With PET-OMat-S (machine-learned potential), we obtain for Ni2Co3Fe2 [I4mm] an elastic tensor component C44 of 89.65 GPa. Calculations on HfC [Fm-3m] (on the lattice of TiC) with PBEsol (remark: without LO-TO splitting) yield an ω_max(Γ) of 661 cm⁻¹.